Simulation summary

orthorhombic Pt-Co-Rh-Al compound PtCo₂Rh₃Al₆ (Cmmm)
functional: PET-OMat-S (machine-learned potential)
speed of sound (shear waves, polycrystal): 2.612 km s⁻¹
Debye temperature from elastic wave velocities: 371.1 K

tetragonal As₄Cd₂MgO₄Y₄Zn (I4̄2m)
functional: SevenNet-0 (machine-learned potential)
speed of sound (shear waves, polycrystal): 2.028 km s⁻¹
Debye temperature from elastic wave velocities: 254.5 K

cubic SrCaRuH₆ (strontium calcium ruthenium hydride) (F4̄3m)
functional: WC
speed of sound (shear waves, polycrystal): 3.062 km s⁻¹
Debye temperature from elastic wave velocities: 453.3 K

monoclinic AsCs₂H₄O₈P (C2)
functional: SevenNet-l3i5 (machine-learned potential)
speed of sound (shear waves, polycrystal): 1.707 km s⁻¹
Debye temperature from elastic wave velocities: 224.8 K